{"compound": "MgFeIr", "space_group": "Imma", "system": "spins up-down-up-down", "method": "DFT (PBEsol)", "total magnetic moment per atom [μB per atom]": 0.00}
{"compound": "hafnium cobalt phosphide HfCo2P2", "space_group": "I4/mmm", "method": "DFT (PBEsol)", "total magnetic moment per atom [μB per atom]": 0.18}
{"compound": "RaCrS2", "space_group": "P4/nmm", "system": "spins ferromagnetic", "method": "r2SCAN meta-GGA", "total magnetic moment per atom [μB per atom]": 1.00}
{"compound": "Ti4CoPd", "space_group": "P4/mmm", "method": "r2SCAN meta-GGA", "total magnetic moment per atom [μB per atom]": 0.10}
{"compound": "MnRu8Pt2Pd", "space_group": "Amm2", "system": "on the lattice of MnFe8Pt2Pd", "method": "DFT (PBEsol)", "total magnetic moment per atom [μB per atom]": 0.12}
{"compound": "lutetium manganese iridium arsenide Lu2MnIr4As3", "space_group": "P-4m2", "system": "on the lattice of La2MnIr4As3", "method": "HSE06 hybrid DFT", "total magnetic moment per atom [μB per atom]": 0.40}
{"compound": "Mn-Fe-Ga compound Mn2Fe5Ga", "space_group": "I4/mmm", "method": "optB88-vdW", "total magnetic moment per atom [μB per atom]": 1.18}
{"compound": "Co-Ni-Pt-Al compound Co10NiPtAl4", "space_group": "Imm2", "system": "-4.5% uniaxial strain along [100]", "method": "SOGGA", "total magnetic moment per atom [μB per atom]": 0.81}